First-principles data

When K2HI2O6Cl (space group Pca21, no. 29) is calculated with r²SCAN, the convex hull distance ΔE_hull is 0.0 meV/atom, the atomization energy per atom is 3.08 eV per atom, the calculated density is 3.64 g/cc and the formation energy with SOC is -0.997 eV per atom.

We ran r²SCAN on Pd3In2Sb2 (space group P21/c, no. 14) and found that its formation energy is -0.40 eV per atom.

When NaAg5Br6 (space group C2/m, no. 12) is calculated with r²SCAN+rVV10, the energy offset between the first and second valence bands is 0.00 eV.

We ran r²SCAN on AgNpTiS4 (space group Imma) and found that its nearest-neighbour bond length d(Ti–S) is 2.45 Å, its nearest-neighbour bond length d(Ag–S) is 2.55 Å and its nearest-neighbour bond length d(Np–S) is 2.72 Å.

We ran r²SCAN on Ga3Al4 (space group Immm) and found that its average net Bader charge per Ga atom is -0.59 e and its average net Bader charge per Al atom is 0.44 e.

We ran r²SCAN+U+rVV10 on iron(II) hydrazinium sulfate (space group P-1, no. 2) and found that its electron effective mass at 2° from [101] is 42 m_e.

We ran r²SCAN on Ca2Al3Si4 (space group Cmc21) and found that its imaginary part of the interband dielectric function at 3 eV is 19 and its imaginary part of the interband dielectric function at 5 eV is 6.5.

We ran r²SCAN+U on vanadium dioxide (space group Pca21, no. 29) and found that its E_VBM − E_VBM(opposite spin) is 1.50 eV and its energy of the other spin channel's band edge above the conduction band minimum is 1.01 eV.